First-principles data

tetragonal CN₈Si₅ (I4̄, tetragonal), -1.5% uniaxial deformation along [001], cell otherwise fixed; DFT-LDA; mean electron effective mass 0.54 m_e